Computed values

Q: What does PBEsol on HSE06 geometries give for N on O's site next to N on O's site in monoclinic ZrO2 in P21/c (charge +2, spin 1, on the O site with 3 Zr at a mean 2.09 Å and the O site with 3 Zr at a mean 2.09 Å, about C1 symmetry, nucleus: Zr with 6 O at 2.03 to 2.31 Å and 1 N at 2.35 Å, 3.13 Å from the atom with the most spin) (remark: the ground state is unsure; the isotropic part is numerically unsure by about 3 MHz; the isotropic part lacks core polarization)?
A: The a_iso(⁹¹Zr) is -22.1 MHz.